Calculated properties

1. gas-phase ligand exchange between MoI4 and Zn(C2H5)2 to form Mo(C2H5)I3 and Zn(C2H5)I: PW6B95-D3(BJ)//ωB97X-D3(BJ) (remark: not checked against measurements) enthalpy change of the reaction at 298 K -61.0 kJ mol⁻¹
2. gas-phase oxidative addition Ir(MeCp) + HBr → IrH(MeCp)Br: PW6B95-D3(BJ)//ωB97X-D3(BJ) (remark: the same calculation in ωB97M-V missed its lab check on transition metals' reaction enthalpies; strong spin-orbit coupling is left out) enthalpy change of the reaction at 298 K -366.8 kJ mol⁻¹
3. gas-phase ligand exchange between Rh(CH2CHCH2)(CO)2 and SiCl(CH3)3 to form RhCl(CO)2 and Si(CH2CHCH2)(CH3)3: CCSD(T)//ωB97X-D3(BJ) (remark: not checked against measurements) enthalpy change of the reaction at 298 K 144.5 kJ mol⁻¹
4. homogeneous gas-phase protolytic reaction between SnH(CH3)3 and H2 producing SnH2(CH3)2 and CH4: ωB97M-V//ωB97X-D3(BJ) enthalpy change of the reaction at 298 K -34.2 kJ mol⁻¹, reaction free energy ΔG at 100 °C and 1 bar -40.4 kJ mol⁻¹, reaction free energy ΔG at 200 °C and 1 bar -41.9 kJ mol⁻¹, reaction free energy ΔG at 300 °C and 1 bar -43.1 kJ mol⁻¹, reaction free energy ΔG at 400 °C and 1 bar -43.9 kJ mol⁻¹